Calculated properties

formula	system	functional	remark	I_IR per cell (E ⊥ surface) [km/mol]
hydroxylated (101) face of α-cristobalite SiO2 with 4.9 OH nm⁻² present as single silanols	band of the O-H stretch of weakly hydrogen-bonded OH bonded to Si (the higher in wavenumber of 2 such; one mode per cell) at the reacting site after the step O-MoOCl3* + NH3 → O-MoOCl2(NH2)* + HCl (earlier: MoOCl4 binds at O-H and loses Cl as HCl), cell area 1.6 nm²	PBEsol	not checked against measurements; the product may have lower forms	1.5